Calculated properties

1. hydroxylated w-ZnO(0001) with a bridging OH coverage of 5.6 nm⁻², Cl atom (bonded to Zn of the surface) of the adsorbed product of the step O-SnCl3* + H2O → O-SnCl2(OH)* + HCl (earlier: SnCl4 binds at O-H and loses Cl as HCl), adsorption density 0.92 nm⁻²: r²SCAN+rVV10 (remark: the slab has an unscreened polarization field; the product may have lower forms) bond length Cl-Zn (to the surface) 2.29 Å, height above the adsorbate-free surface's top heavy atom 1.0 Å